Simulation summary

Crystal & Symmetry & expt. & Theory & Result \\
\hline
delta-AuSn & P63/mmc & formation enthalpy -30.5 kJ/mol, or -0.158 eV/atom (hexagonal, 298 K) & RPA@r2SCAN & E_f -0.12 eV atom⁻¹ \\
hexagonal KAgTe & P6̄m2 & - & DFT (PBEsol) & Voigt–Reuss–Hill shear modulus 14.65 GPa; E_Hill 37.37 GPa; elastic modulus C11 79.41 GPa; elastic modulus C12 38.59 GPa; elastic modulus C13 7.87 GPa \\